DFT results

The neutral point defect V_Hf in trigonal HfPtSe₂Te₂ (P3̄m1, no. 164) (24-atom simulation cell, with respect to the elemental phases) was studied in r²SCAN+rVV10, where its E_form equals 4.6 eV.

Within DFT (r2SCAN), a neutral Mn vacancy in MnRh (Pm-3m) (32-atom cell, Mn-rich) (remark: doubtful: it includes the strain energy of another functional's geometry) is found to have an E_form of 2.7 eV.

The neutral point defect Liᵢ in rhombohedral Y₂Sc₄AlN₇ (R3̄m, no. 166) (42-atom simulation cell, with respect to the elemental phases) was studied in r²SCAN+SOC, where its E_form equals 2.0 eV.

A neutral In-on-La antisite (14-fold site) in La9In3C2 (P-3m1) (28-atom cell, from the pure elements) was studied in SevenNet-0 (machine-learned potential), where its E_form equals 0.5 eV.

Within PET-OMat-S (machine-learned potential), the neutral point defect Heᵢ in orthorhombic Ti₆NbBi (Amm2, no. 38) (32-atom simulation cell, with respect to the elemental phases) is found to have an E_form of 1.3 eV.

Within DFT-LDA, the neutral point defect V_Sb (9-fold site) in trigonal CaCu₆Sb₄ (P3, no. 143) (33-atom simulation cell, with respect to the elemental phases) (remark: doubtful: it includes the strain energy of another functional's geometry) is found to have an E_form of 1.5 eV.

Within PET-OMat-S (machine-learned potential), a neutral Sc vacancy (site 3 of 3) in Y2Sc3InN6 (C2) (36-atom cell, from the pure elements) is found to have an E_form of 8.4 eV.

A neutral Cu vacancy in AgCuIn4 (Fmmm) (24-atom cell, from the pure elements) was studied in hybrid DFT (HSE06) (remark: doubtful: it includes the strain energy of another functional's geometry), where its E_form equals 0.5 eV.

The neutral point defect V_Sn in tetragonal ZrRu₂Sn (P4/mmm, no. 123) (32-atom simulation cell, with respect to the elemental phases) was studied in PET-OMat-S (machine-learned potential), where its E_form equals 3.3 eV.

Within hybrid DFT (HSE06), a neutral Cu-on-Ge antisite in Cu5Ge (Cmmm) (36-atom cell, Ge-rich) (remark: doubtful: it includes the strain energy of another functional's geometry) is found to have an E_form of -0.1 eV.

The neutral point defect Pt_Si in orthorhombic Zr₂PtSi₂ (Immm, no. 71) (35-atom simulation cell, with respect to the elemental phases) was studied in hybrid DFT (HSE06) (remark: doubtful: it includes the strain energy of another functional's geometry), where its E_form equals 0.4 eV.

The neutral point defect V_Hg in trigonal Mg₃Cd₂HgTe₆ (P3m1, no. 156) (48-atom simulation cell, with respect to the elemental phases) was studied in DFT (PBEsol), where its E_form equals 1.9 eV.